rev-vdW-DF2 with HSE06 band edges predicts that the Cd_{In} defect in InAl7N8 (No. 8) (ordered compound, μ_i set to the pure elements) (remark: not checked against measurements) has an energy of defect formation with the Fermi level at the gap centre of 1.53 eV and a q minimizing the formation energy E_f(q) at E_F = E_g/2 above the VBM of -1 e.
HSE06 hybrid DFT predicts that interstitial O in zinc-blende ZnSe (F-43m) (with the pure elements as reservoirs) (remark: a lower state may be missing; not checked against measurements) has an energy of defect formation with the Fermi level at the gap centre of 0.51 eV, a q minimizing the formation energy E_f(q) at E_F = E_g/2 above the VBM of 0.00 e, a formation energy in the 0 charge state with the Fermi level at the valence band maximum of 0.51 eV and a formation energy in the -2 charge state with the Fermi level at the valence band maximum of 3.84 eV.